crystal	symmetry	system	functional	remark	result
SiO₂/GaN(11̄00) interface with a nearby oxygen vacancy	-	3.5 Å into the amorphous SiO2 from interface 2, at a site bonded to 2 Si	DFT-HSE06	one site in one model; this method missed its lab check; includes rebonding	mass-weighted atomic displacement on charge capture or emission, ΔQ (+2/0) 17.5 amu^½ Å
RuAl	Pm-3m	free-standing 2.32 nm thick (110) film, 11 atomic layers, 300 K, current along [001]	DFT-r2SCAN	not checked against measurements; magnetic here, unlike the bulk, perhaps spuriously; functionals differ widely on its moments	ballistic conductance per unit width at E − EF = -0.2 eV 37.5 G₀/nm; ballistic conductance per unit width at E − EF = -0.1 eV 35.9 G₀/nm; ballistic conductance per unit width at E − EF = +0.1 eV 32.6 G₀/nm; ballistic conductance per unit width at E − EF = +0.2 eV 29.0 G₀/nm